DFT-r2SCAN gives ordered Ba₀.₈Sr₀.₂O [I4/m] (shear strain of +1.12% between the [110] and [001] directions) a lowest zone-center optical phonon frequency (negative if imaginary) of 71.59 cm^-1, a direction-averaged optical dielectric constant of 3.831 and a polarization-averaged long-wavelength refractive index of 1.957.

DFT-PBEsol predicts that MgSc2GeO6 [P-3m1] (+1.6% biaxial strain in the (0001) plane, other dimensions held) has a lowest zone-center optical phonon frequency (negative if imaginary) of 57.75 cm^-1.

DFT-PBEsol predicts that Mg₂CdZnSe₂S₂ [C2] has a lowest zone-center optical phonon frequency (negative if imaginary) of 65.08 cm^-1, a direction-averaged optical dielectric constant of 5.535 and a polarization-averaged long-wavelength refractive index of 2.353.

DFT-HSE06 gives Ti [P6/mmm] (+1.5% uniaxial strain along [0001]) a lowest zone-center optical phonon frequency (negative if imaginary) of 129.2 cm^-1.

DFT-r2SCAN gives Pt₂Pd₃ [I4/mmm] (biaxial ε∥ = +0.5%, (110) plane) a lowest zone-center optical phonon frequency (negative if imaginary) of 61.14 cm^-1.

HISS predicts that CsZn₄BiAs₂ [P4/mmm] ([001] axis strained uniaxially by -1%) has a lowest zone-center optical phonon frequency (negative if imaginary) of -32.77 cm^-1.

SOGGA predicts that ZrNi₂Zn₃ [P6/mmm] has a lowest zone-center optical phonon frequency (negative if imaginary) of 21.35 cm^-1.

HSE06+D3 predicts that C₂HgN₂S₂ [C2/m] (2 GPa) has a lowest zone-center optical phonon frequency (negative if imaginary) of 17.66 cm^-1.

DFT-r2SCAN gives Ag₂ZrCl₆ [R-3] a lowest zone-center optical phonon frequency (negative if imaginary) of 32.11 cm^-1, a direction-averaged optical dielectric constant of 3.809, a polarization-averaged long-wavelength refractive index of 1.952 and a birefringence (ne − no) of 0.039.

HSEsol predicts that CaIr₃B [Pm-3m] has a lowest zone-center optical phonon frequency (negative if imaginary) of 83.23 cm^-1.

DFT-r2SCAN gives Ag2ScF5 [Immm] (on the lattice of Ag2AlF5) a lowest zone-center optical phonon frequency (negative if imaginary) of -174.1 cm^-1, a direction-averaged optical dielectric constant of 2.978 and a polarization-averaged long-wavelength refractive index of 1.726.

DFT-r2SCAN gives SrAgSb [P63/mmc] a lowest zone-center optical phonon frequency (negative if imaginary) of 41.70 cm^-1.